Computed values

Within DFT-r2SCAN, Y3PdAl3Ge2 [P-62m, no. 189] is found to have a reflectance (450 nm) of 53 %, a reflectance (550 nm) of 48 %, a reflectance (633 nm) of 51 % and a reflectance (650 nm) of 51 %. Within DFT-r2SCAN, Sc3Ni2Ga [P4/mmm, no. 123] is found to have an absorption of a small sphere in water (400 to 700 nm) of 16 μm²/μm³ and an absorption of a small sphere in water (700 to 1350 nm) of 9.1 μm²/μm³.